TASK gives orthorhombic AsBGaP (Pmm2, #25) a directional harmonic mean hole mass ⟨1/m_h*⟩⁻¹ of 0.211 m_e. DFT-PBEsol predicts that tetragonal As₂KMg₄P (P4/mmm, #123) has a directional harmonic mean hole mass ⟨1/m_h*⟩⁻¹ of 0.592 m_e, a G_VRH of 12.37 GPa, a Young's modulus (Voigt–Reuss–Hill average) of 32.50 GPa, a second-order elastic constant C11 of 86.76 GPa and a second-order elastic constant C12 of 14.19 GPa.